DFT results

Formula  System  Theory  Remark  Isotropic ⁸⁷Sr hyperfine coupling a [MHz]  Axial ⁸⁷Sr hyperfine coupling b (A∥ = a + 2b) [MHz]
tetragonal O3SrTi  rhodium at the titanium position (RhTi), charge +1, spin 1, about C1 symmetry, nucleus: Sr with 12 O at 2.66 to 2.86 Å, 3.38 Å from the atom with the most spin  r²SCAN on HSE06 geometries  some of the distortion may be the host's own; the isotropic part lacks core polarization  -1.33  -0.26